Simulation summary

r²SCAN on HSE06 geometries gives an oxygen–lanthanum divacancy (VO–VLa) in hexagonal lanthanum(III) oxide (charge -2, spin 1/2, on the O site with 4 La at a mean 2.39 Å, about Cs symmetry, nucleus: La with 7 O at 2.36 to 2.75 Å, 5.51 Å from the atom with the most spin) a net spin on the atom (in its Voronoi cell) of 0.001 electrons. HSE06 on r²SCAN+rVV10 geometries gives zincblende AlN with 8.33% Yb cation substitution (fully relaxed Al$_{44}$Yb$_{4}$N$_{48}$ supercell, one special quasi-random structure) (remark: not checked against measurements) an energy relative to the wurtzite phase of 65.2 meV per formula unit. r²SCAN+rVV10 predicts that partially Cl-substituted Si(100)-(2×1) with one OH and one H per dimer and all OH on the same side of the row, 2.5 OH nm⁻² exchanged for Cl (surface area of 1.18 nm² per cell) has a number of broken back bonds in the cell of 0.0. r²SCAN+rVV10 predicts that La-doped monoclinic Hf$_{0.5}$Zr$_{0.5}$O$_{2}$ (P21/c) with La on 6.25% of cation sites and charge-compensating vacancies on 1.56% of O sites (polar-phase (001) in-plane lattice, ε$_{∥}$ = 0%, this phase in its lowest-energy epitaxial orientation, single quasirandom Hf$_{15}$Zr$_{15}$La$_{2}$O$_{63}$ supercell) has an effective coordination number of La of 6.1, a mean bond length of La of 2.362 Å, an effective coordination number of Hf of 6.6, a mean bond length of Hf of 2.128 Å, an effective coordination number of Zr of 6.6 and a mean bond length of Zr of 2.139 Å. PBE0-D3(BJ)//ωB97X-D3(BJ) predicts that the dissociative attachment of a free electron to WOI$_{2}$ (gas phase, products WI$_{2}$⁻ and O) (remark: not checked against measurements) has a thermochemical threshold energy at 0 K of 5.10 eV. transition-state theory on RPBE//r²SCAN+rVV10 gives the etch step (*Ge)(*GeH)2GeH + HCl(g) → (*Ge)(*GeH)2GeCl + H2(g) (HCl replacing H) on Ge(110) surface with each topmost Ge atom bonded to one H atom (simulation cell of 1.36 nm²) (remark: r2SCAN+rVV10 missed its lab check on barriers) a log10 of the rate of crossing the barrier in s⁻¹ (from the gas at 1 Torr, per free site, 25 °C) of -21.4, a log10 of the rate of crossing the barrier in s⁻¹ (from the gas at 1 Torr, per free site, 250 °C) of -10.8 and a log10 of the rate of crossing the barrier in s⁻¹ (from the gas at 1 Torr, per free site, 600 °C) of -5.0. r²SCAN+rVV10 gives the etch step (*N)2(*NH)SiF + HF(g) → (*N)2SiF2···*NH2 (HF adding across the Si-N back bond (to *NH); biaxially strained by +2%) on NH$_{2}$/NH-terminated β-Si$_{3}$N$_{4}$(0001) (6.0 NH$_{2}$/nm², 6.0 NH/nm²) (simulation cell of 1.56 nm²) (remark: charges from the smooth valence density) a Bader charge of the reacting Si atom at the transition state of 3.12 e, a Bader charge of the reacting N atom at the transition state of -1.89 e, a Bader charge of the reacting F atom at the transition state of -0.83 e and a Bader charge of the reacting H atom at the transition state of 0.57 e. LAK + Landauer transport gives Ru substituting for Co at the Σ11 (113)[1-10] symmetric tilt grain boundary in fluorite CoSi2 (1.07 solute atoms per nm²) (remark: the same calculation in r2SCAN missed its lab check on pure metals' clean boundaries; may not be converged) a specific resistance added to the clean boundary's of -0.26 fΩ m², a specific resistance of 1.80 fΩ m², a mean electron reflection probability of 58.9 % and a Landauer conductance per area of 0.3266 ×10¹⁵ S/m².